Computed values

Formula, Case, Method, Remark, Optical permittivity perpendicular to c, Optical permittivity along c
"GaN (wurtzite), Sc content 8.33% of cation sites", "stress-free, one quasi-random Ga44Sc4N48 cell", r2SCAN+rVV10, this method missed its lab check, 5.49, 5.65